{"formula": "RhSi₆₄", "sg": "No. 215", "xc": "r²SCAN", "nearest neighbours (Si–Si) [Å]": 2.32, "nearest neighbours (Rh–Si) [Å]": 2.45}
{"formula": "LaBiMn₂O₆", "sg": "No. 26", "xc": "r2SCAN+U", "effective density of valence states at 300 K [per cm³]": 1.4e+20, "distance to the next valence band of its spin [eV]": 0.50, "distance to the valence top of the other spin [eV]": 1.29}